With r2SCAN, we obtain for Ca2NiRh3Ga4 [P-4m2] an electrons per atom (filled shells, Ni 3d) of 8.9, a band centre from the Fermi level (filled shells, Ni 3d) of -1.75 eV, an electrons per atom (filled shells, Rh 4d) of 8.5, a band centre from the Fermi level (filled shells, Rh 4d) of -2.51 eV, an electrons per atom (filled shells, Ga 4s) of 1.3 and a band centre from the Fermi level (filled shells, Ga 4s) of -6.86 eV.

Calculations on tetragonal In₁₂GaSn₃ [P4/mmm] with r2SCAN yield an electrons per atom (filled shells, Ga 4p) of 1.7, a band centre from the Fermi level (filled shells, Ga 4p) of -3.39 eV, an electrons per atom (filled shells, Sn 5s) of 1.6, a band centre from the Fermi level (filled shells, Sn 5s) of -6.53 eV, an electrons per atom (filled shells, Sn 5p) of 2.3 and a band centre from the Fermi level (filled shells, Sn 5p) of -3.01 eV.

Calculations on monoclinic Pb₂TiF₈ [C2/m] with r2SCAN yield an electrons per atom (filled shells, F 2p) of 5.6 and a band centre from the valence band top (filled shells, F 2p) of -2.85 eV.

With r2SCAN, we obtain for tetragonal Zr₆MoAu [I4/mmm] an electrons per atom (filled shells, Zr 4d) of 3.1, a band centre from the Fermi level (filled shells, Zr 4d) of -1.36 eV, an electrons per atom (filled shells, Mo 4d) of 5.5, a band centre from the Fermi level (filled shells, Mo 4d) of -1.37 eV, an electrons per atom (filled shells, Au 5d) of 9.5 and a band centre from the Fermi level (filled shells, Au 5d) of -5.42 eV.

Calculations on cubic Laves phase HfW₂ with r2SCAN yield an electrons per atom (filled shells, Hf 5d) of 3.0, a band centre from the Fermi level (filled shells, Hf 5d) of -1.82 eV, an electrons per atom (filled shells, W 5d) of 5.0 and a band centre from the Fermi level (filled shells, W 5d) of -2.42 eV.

With r²SCAN+U, we obtain for monoclinic KTlPuCl₆ [Cc] an electrons per atom (filled shells, Pu 5f) of 4.8, a band centre from the valence band top (filled shells, Pu 5f) of -1.53 eV, an electrons per atom (filled shells, Cl 3p) of 5.4 and a band centre from the valence band top (filled shells, Cl 3p) of -1.46 eV.

With r²SCAN+U, we obtain for monoclinic CuZnSi₂O₆ [C2/c] an electrons per atom (filled shells, O 2p) of 5.2 and a band centre from the valence band top (filled shells, O 2p) of -3.07 eV.

With r2SCAN, we obtain for hexagonal Sc₃Mg₂Pd₃ [P6₃/mcm] an electrons per atom (filled shells, Sc 3d) of 1.8, a band centre from the Fermi level (filled shells, Sc 3d) of -1.74 eV, an electrons per atom (filled shells, Pd 4d) of 9.4 and a band centre from the Fermi level (filled shells, Pd 4d) of -3.57 eV.

With r2SCAN, we obtain for LiCuNp2O2Se2 [P-4m2] an electrons per atom (filled shells, O 2p) of 4.7, a band centre from the valence band top (filled shells, O 2p) of -5.09 eV, an electrons per atom (filled shells, Se 4p) of 4.8 and a band centre from the valence band top (filled shells, Se 4p) of -4.19 eV.

With r2SCAN, we obtain for tetragonal ordered Hf₀.₅Zr₁.₅Sn [P4̄m2] an electrons per atom (filled shells, Sn 5p) of 3.1 and a band centre from the Fermi level (filled shells, Sn 5p) of -2.65 eV.

With r2SCAN, we obtain for monoclinic La₂PtAgZn [P2₁/m] an electrons per atom (filled shells, La 5d) of 2.3, a band centre from the Fermi level (filled shells, La 5d) of -2.16 eV, an electrons per atom (filled shells, La 4f) of 0.2, a band centre from the Fermi level (filled shells, La 4f) of -2.08 eV, an electrons per atom (filled shells, Pt 5d) of 8.9 and a band centre from the Fermi level (filled shells, Pt 5d) of -3.58 eV.

With r2SCAN, we obtain for ZrRhPdIn [F-43m] an electrons per atom (filled shells, In 5s) of 1.1, a band centre from the Fermi level (filled shells, In 5s) of -6.59 eV, an electrons per atom (filled shells, In 5p) of 2.3 and a band centre from the Fermi level (filled shells, In 5p) of -3.24 eV.

Calculations on tetragonal Cs₃Re₂NCl₁₀ [I4/mmm] with r²SCAN+rVV10 yield an electrons per atom (filled shells, Cs 5p) of 6.0, a band centre from the valence band top (filled shells, Cs 5p) of -6.70 eV, an electrons per atom (filled shells, Re 5d) of 4.8, a band centre from the valence band top (filled shells, Re 5d) of -3.48 eV, an electrons per atom (filled shells, N 2p) of 3.6 and a band centre from the valence band top (filled shells, N 2p) of -4.51 eV.

Calculations on trigonal La₂Au₆Ga [P3̄m1] with r2SCAN yield an electrons per atom (filled shells, La 5d) of 2.1, a band centre from the Fermi level (filled shells, La 5d) of -3.21 eV, an electrons per atom (filled shells, La 4f) of 0.2, a band centre from the Fermi level (filled shells, La 4f) of -2.60 eV, an electrons per atom (filled shells, Au 5d) of 9.6 and a band centre from the Fermi level (filled shells, Au 5d) of -4.70 eV.

With r²SCAN+U, we obtain for trigonal GdCrIrO₆ [P3̄1c] an electrons per atom (filled shells, Ir 5d) of 6.2, a band centre from the valence band top (filled shells, Ir 5d) of -4.89 eV, an electrons per atom (filled shells, O 2p) of 4.8 and a band centre from the valence band top (filled shells, O 2p) of -3.60 eV.

Calculations on orthorhombic BaSr₆Mg [Amm2] with r2SCAN yield an electrons per atom (filled shells, Ba 5p) of 6.0 and a band centre from the Fermi level (filled shells, Ba 5p) of -14.57 eV.

With r²SCAN+rVV10, we obtain for monoclinic In₂GaI₅ [Cm] an electrons per atom (filled shells, In 5s) of 1.9, a band centre from the valence band top (filled shells, In 5s) of -2.80 eV, an electrons per atom (filled shells, In 5p) of 0.9, an electrons per atom (filled shells, Ga 4s) of 1.1, a band centre from the valence band top (filled shells, Ga 4s) of -7.66 eV and an electrons per atom (filled shells, Ga 4p) of 1.8.

With r²SCAN+rVV10, we obtain for monoclinic KAgSbBr₅ [C2/c] an electrons per atom (filled shells, K 3p) of 6.0, a band centre from the valence band top (filled shells, K 3p) of -12.81 eV, an electrons per atom (filled shells, Ag 4d) of 9.9, a band centre from the valence band top (filled shells, Ag 4d) of -2.19 eV, an electrons per atom (filled shells, Sb 5s) of 2.0 and a band centre from the valence band top (filled shells, Sb 5s) of -7.78 eV.

With r²SCAN+rVV10, we obtain for CuInTe2 [R3m] an electrons per atom (filled shells, Cu 3d) of 9.8, a band centre from the Fermi level (filled shells, Cu 3d) of -2.55 eV, an electrons per atom (filled shells, In 5s) of 1.2, a band centre from the Fermi level (filled shells, In 5s) of -6.88 eV, an electrons per atom (filled shells, In 5p) of 1.7 and an electrons per atom (filled shells, Te 5s) of 1.7.

Calculations on hexagonal K₅CuAs₂ [P6₃/mmc] with r²SCAN+rVV10 yield an electrons per atom (filled shells, As 4p) of 4.7 and a band centre from the valence band top (filled shells, As 4p) of -1.09 eV.

With r2SCAN, we obtain for SrPdCr2O8 [P-3] an electrons per atom (filled shells, Pd 4d) of 8.2, a band centre from the valence band top (filled shells, Pd 4d) of -2.50 eV, an electrons per atom (filled shells, Cr 3d) of 3.9, a band centre from the valence band top (filled shells, Cr 3d) of -4.79 eV, an electrons per atom (filled shells, O 2p) of 4.7 and a band centre from the valence band top (filled shells, O 2p) of -3.44 eV.

With r2SCAN, we obtain for La3Pd2Si2N3 [I4/mmm] an electrons per atom (filled shells, La 5d) of 1.6, a band centre from the Fermi level (filled shells, La 5d) of -2.83 eV, an electrons per atom (filled shells, La 4f) of 0.2, a band centre from the Fermi level (filled shells, La 4f) of -2.42 eV, an electrons per atom (filled shells, Pd 4d) of 9.2 and a band centre from the Fermi level (filled shells, Pd 4d) of -4.26 eV.

With r²SCAN+rVV10, we obtain for C14H17N3O4 [P-1] an electrons per atom (filled shells, C 2p) of 2.7, a band centre from the valence band top (filled shells, C 2p) of -5.13 eV, an electrons per atom (filled shells, H 1s) of 0.6, a band centre from the valence band top (filled shells, H 1s) of -6.20 eV, an electrons per atom (filled shells, O 2p) of 4.7 and a band centre from the valence band top (filled shells, O 2p) of -4.11 eV.

Calculations on orthorhombic BaMg₂As₂ [Fddd] with r²SCAN+rVV10 yield an electrons per atom (filled shells, Ba 5p) of 6.0, a band centre from the valence band top (filled shells, Ba 5p) of -13.43 eV, an electrons per atom (filled shells, As 4s) of 1.8, a band centre from the valence band top (filled shells, As 4s) of -9.82 eV, an electrons per atom (filled shells, As 4p) of 5.0 and a band centre from the valence band top (filled shells, As 4p) of -1.69 eV.